Calculated properties

Q: What does r2SCAN+SOC give for a neutral Ca vacancy defect in CaZnIn (Pnma) (24-atom cell, from the pure elements) (remark: doubtful: it includes the strain energy of another functional's geometry)?
A: The formation energy is 2.41 eV.

Q: What does DFT-r2SCAN give for Y8Ru (P-62m)?
A: The cell length a is 9.081 Å and the cell length c is 3.785 Å.

Q: What does DFT-r2SCAN give for La4SbTe3 (C2/m)?
A: The DOS within ~0.4 eV of EF is 0.599 states/eV per atom.

Task: estimate the HISS result for RbIn4I5 (110) (I4/m) (7.7 Å film) (remark: doubtful: it includes the strain energy of another functional's geometry).
Answer: specific surface energy 0.08 J m-2

Q: What does DFT-PBEsol give for Hf2VZn (P4/mmm)?
A: The enthalpy of formation is -0.04 eV per atom.

Task: estimate the DFT-HSE06 result for a 2D form of CoTeMoO6 (P21212) (2 layers) (remark: not the ground state).
Answer: electron affinity χ 4.60 eV

Task: estimate the DFT-r2SCAN result for MnRu2RhGa2 (C2/m) (remark: not the ground state).
Answer: net magnetic moment μ 0.55 μB/atom

Q: What does DFT-r2SCAN give for a Mn atom occupying a Mg lattice site in layered hexagonal MgMoN2 (5.56% Mn)?
A: The total spin moment per cell is 5 Bohr magnetons and the maximum spin magnetic moment on a single atom is 4.110 Bohr magnetons.

Task: estimate the DFT-r2SCAN result for In substituting for Sn (next to 3 Pd and 3 Rh) in La2Rh3PdSn2 (P3m1) (1 in 8).
Answer: substitution energy E_sub 0.29 eV

Task: estimate the DFT-PBEsol result for Ge (germanium) (P43212) (remark: doubtful: the k-mesh, or the interpolation on it, may be too coarse).
Answer: cell length c 6.939 Å
In the lab, it shows a = 5.93, c = 6.98 Å (st12).

Q: What does rMS-RPBEl give for La substituting for Ta in Ta3Sn (Pm-3n) (1 in 24)?
A: The DOS within ~0.4 eV of EF is 0.933 states/eV per atom.

Task: estimate the DFT-HSE06 result for a Mg atom occupying a Tl lattice site in AgTl2CrCl6 (C2/m) (1 in 8) (remark: doubtful).
Answer: calculated maximum bandgap in the neighbourhood of the Fermi energy 1.787 eV

Q: What does DFT-r2SCAN give for RhPtGe2 (010) (Pmn21) (16.6 Å film)?
A: The DOS within ~0.2 eV of EF is 0.397 states/eV per atom.

Q: What does DFT-r2SCAN give for a Ti atom occupying a Ni lattice site in Ni2In3 (P-3m1) (1 in 12)?
A: The DOS within ~0.4 eV of EF is 0.395 states/eV per atom.

Task: estimate the DFT-r2SCAN result for a thin (110)-oriented layer of LiCaCoH6 (about 9 Å thick, with Br for the outermost H) (remark: doubtful).
Answer: spin polarization around the Fermi energy 44.84 % and maximum spin magnetic moment on a single atom 0.784 Bohr magnetons

Task: estimate the DFT-r2SCAN result for Be7FeCu8 (Fd-3m) (far pair).
Answer: shortest Fe–Fe distance 4.694 Å

Task: estimate the PET-OMAD-S (machine-learned potential) result for As substituting for Te (next to 2 Mo and 1 W) in WMo3Se5Te3 (P1) (1 in 6) (remark: doubtful: it includes the strain energy of another functional's geometry).
Answer: substitution energy E_sub 0.21 eV

Q: What does Stillinger-Weber (force field) give for CdZn2STe2 (I-4m2) (remark: without LO-TO splitting)?
A: The maximum zone-center phonon frequency (no LO-TO splitting) is 405 cm⁻¹.

Q: What does vdW-DF-cx give for Br substituting for Te (next to 3 Ta) in HfTaS2Te2 (P3m1) (25% Br)?
A: The DOS within ~0.4 eV of EF is 0.461 states/eV per atom.

Q: What does r2SCAN0 give for Si5C7 (Pm)?
A: The calculated maximum bandgap in the neighbourhood of the Fermi energy is 2.309 eV and the calculated gap between the highest occupied and lowest unoccupied levels is 2.309 eV.

Task: estimate the DFT-r2SCAN result for HfZr4Zn5 (P4/mmm).
Answer: DOS within ~0.4 eV of EF 0.427 states/eV per atom

Q: What does DFT-r2SCAN give for a sheet of Mo2VSe5Te (Cm) (2 layers) (remark: doubtful)?
A: The work function φ is 5.51 eV.

Q: What does DFT-r2SCAN give for LaSn2Sb (P4/mmm)?
A: The DOS within ~0.4 eV of EF is 0.564 states/eV per atom.

Q: What does SevenNet-0 (machine-learned potential) give for a neutral O interstitial in ScIn2Ga2N5 (R3m) (30-atom cell, from the pure elements)?
A: The formation energy is 0.35 eV.

Task: estimate the DFT-PBEsol result for the (11-20) surface of MgLaPt4Al2 (R-3m) (6.4 Å film).
Answer: specific surface energy 1.43 J m-2

Q: What does r2SCAN+SOC give for a Sn atom occupying an In lattice site in Ca2Zn2In (P4/mbm) (1 in 6) (remark: doubtful: it includes the strain energy of another functional's geometry)?
A: The substitution energy E_sub is -0.21 eV.

Task: estimate the DFT (LDA) result for the (11-20) surface of AlB2-type TaB2 (P6/mmm) (4.6 Å film) (remark: doubtful: it includes the strain energy of another functional's geometry).
Answer: specific surface energy 3.25 J m-2

Task: estimate the DFT (LDA) result for PtNb2Te6 (C2/m).
Answer: DOS within ~0.4 eV of EF 0.335 states/eV per atom

Q: What does DFT (LDA) give for a neutral Sb vacancy defect (site 5 of 8) in ordered In0.625Al0.375Sb (Cm) (48-atom cell)?
A: The calculated gap between the highest occupied and lowest unoccupied levels is 0.000 eV.

Q: What does vdW-DF give for ScAuAgGa (110) (F-43m) (6.9 Å film) (remark: doubtful: the cells may differ in a second way, such as a distortion that only some of them made, so their differences needn't come from the stated change)?
A: The work function φ is 3.81 eV.

Task: estimate the r2SCAN+rVV10 result for a neutral Se interstitial in Hf2SnS4Se2 (Cm) (27-atom cell).
Answer: calculated maximum bandgap in the neighbourhood of the Fermi energy 0.799 eV and calculated gap between the highest occupied and lowest unoccupied levels 0.799 eV

Q: What does MACE-MPA-0 (machine-learned potential) give for Ta4Pt4SiGe3 (Cm)?
A: The bulk modulus is 154 GPa.